Ca3Ag3As2P (P-62m) by PBEsol (remark: doubtful) -> shear modulus (VRH average) 43.82 GPa, E_VRH 109.3 GPa, elastic modulus C11 128.3 GPa, elastic modulus C12 43.55 GPa, elastic modulus C13 44.60 GPa, elastic modulus C33 128.0 GPa
GaAlNP (P2221, No. 17) by PET-OMAD-S (machine-learned potential) -> shear modulus (VRH average) 63.51 GPa, E_VRH 161.4 GPa, highest Γ-point phonon frequency of the simulation cell 552.6 1/cm, Poisson's ratio (Hill) 0.271, empirical Vickers hardness estimate 9.589 GPa, polycrystalline longitudinal sound velocity 7.199 km/s
β-GaS (P63/mmc), sheet, 1 layer by PBE0@PBE -> calculated min. direct gap 4.423 eV; vs experiment: bulk GaS (hexagonal, P63/mmc): smallest direct gap = 3.05 eV
AlInSb2 (P4/mmm, No. 123) by PBE (remark: doubtful) -> density of states within about 0.4 eV of the Fermi energy 0.531 states/eV per atom
SnGeS2Se2 (Pm, No. 6), sheet, 3L by PBE0@PBE -> calculated min. direct gap 1.454 eV
W2S3Te (Pmn21, No. 31) by PBE+D3(BJ) -> mean atomic volume 19 A^3/atom
CdSe, (10-10) film, with a thickness of about 11 Å by PBEsol -> cell parameter a 4.296 Å, length of lattice vector b 7.012 Å, mean nearest-neighbour distance 2.587 Å, geometric thickness (center to center of the outermost atoms) 9.265 Å
AlTaO4 (Cmc21, No. 36) by LDA -> calculated band-gap energy 3.3 eV
Ge5Si2C3 (R3m), (11-20) surface, 3.5 Å film by PBE -> work function 4.7 eV
YGa2AlN4 (P3m1, No. 156) by RPBE -> calculated band-gap energy 2.0 eV
(100) ZrVP surface (Pnma, No. 62), d_slab = 6.6 Å by revPBE (remark: doubtful: it includes the strain energy of another functional's geometry) -> surface energy per unit area 2.3 J/m^2
InGa2P3 (P3m1), (11-20) surface, 7.9 Å film by HSE06@PBE -> calculated min. direct gap 2.313 eV
alpha-CdSO4, point defect In_{Cd}, 1 of 4 replaced by LDA (remark: doubtful) -> total spin moment per cell 0.000 Bohr magnetons, maximum local spin moment 0.000 Bohr magnetons
HfTiGe2Si2 (C2) by PET-OMat-S (machine-learned potential) (remark: without LO-TO splitting) -> highest Γ-point phonon frequency 345 1/cm
HfNiSi (F-43m, No. 216) by PBEsol (remark: without LO-TO splitting) -> highest Γ-point phonon frequency 310 1/cm
(11-20) TaPbSe2 surface (P-6m2, No. 187), d_slab = 6.8 Å by PBEsol -> mean nearest-neighbour distance 2.629 Å, separation of the film's two opposite outermost atomic planes 5.349 Å, minimum nearest-neighbour distance 2.457 Å